Calculations on a 2D sheet of In2Ga2SSe3 with GLLB-SC yield an electron band mass of 0.25 m0.
Calculations on Pb2TiSnO6 in Amm2 with r2SCAN meta-GGA yield an electron band mass of 1.14 m0.
With DFT (PBEsol), we obtain for GeSi2O6 in C2 (+1.5% strain applied along the [001] axis) an electron band mass of 0.54 m0.
With DFT (PBEsol), we obtain for a 2D sheet of Ge5SiP6 (both in-plane lattice constants changed by +4.8%) an electron band mass of 0.26 m0.
Calculations on CdHgPCl in Pmm2 (biaxial ε_∥ = +2.4%, (010) plane) with PBE+D3(BJ) yield an electron band mass of 0.17 m0.
With r2SCAN meta-GGA, we obtain for HfGeO4 in P-4m2 an electron band mass of 0.29 m0.
With SCAN, we obtain for Pb2ZrTiO6 in P4mm (-2% uniaxial strain along [110]) (remark: doubtful) an electron band mass of 0.88 m0.
With DFT (PBE), we obtain for ScB4N5 in R3m (in the unit cell of AlB4N5) (remark: doubtful) an electron band mass of 3.10 m0.
Calculations on 2H-WTe2 with rVV10 yield an electron band mass of 0.45 m0.
With DFT (PBEsol), we obtain for Ga3AlP3As in Cm (remark: doubtful) an electron band mass of 0.32 m0.
With DFT-LDA, we obtain for CdZnSSe in P3m1 an electron band mass of 0.09 m0.
Calculations on HgCl in I4/mmm (+2% biaxial strain in the (100) plane, other dimensions held) with rev-vdW-DF2 yield an electron band mass of 0.75 m0.
Calculations on Al4P2AsSb in Pmm2 (pressurized to 6 GPa) with GLLB-SC yield an electron band mass of 0.27 m0.
Calculations on InGaPAs in Pmn21 with DFT (PBE) (remark: doubtful: the gap is so narrow that the bands may be inverted) yield an electron band mass of 0.02 m0.
With DFT (PBEsol), we obtain for YAl3O6 in R3 (on the lattice of InAl3O6) an electron band mass of 0.44 m0.
With PBE+D3(BJ), we obtain for HfTiCl8 in P2 (remark: doubtful) an electron band mass of 4.91 m0.
Calculations on Cd3ZnS2Se2 in P3m1 with DFT (PBEsol) yield an electron band mass of 0.09 m0.
With DFT (PBEsol), we obtain for a 2D sheet of In8Te2Se5S (+3% in-plane uniaxial strain perpendicular to the shortest lattice vector) an electron band mass of 0.17 m0.
Calculations on ScTaO4 in Cmmm with DFT-LDA (remark: doubtful) yield an electron band mass of 0.85 m0.
With r2SCAN meta-GGA, we obtain for 14H-SiC in P3m1 an electron band mass of 0.46 m0. Experimentally, SiC (alpha, wurtzite, P63mc) has an electron mass of 0.6 m_e (300 K).
Calculations on hexagonal BN with GFN1-xTB (tight binding) yield an electron band mass of 0.71 m0.
Calculations on ZnIn2Te4 in I-4 with r2SCAN meta-GGA yield an electron band mass of 0.14 m0.
Calculations on SiGe5N8 in Pm (biaxial ε_∥ = +1.5%, (001) plane) with DFT (PBEsol) yield an electron band mass of 0.28 m0.
With DFT (PBEsol), we obtain for GeSi3O8 in P3 (-1.5% strain applied along the [1-100] axis) an electron band mass of 0.61 m0.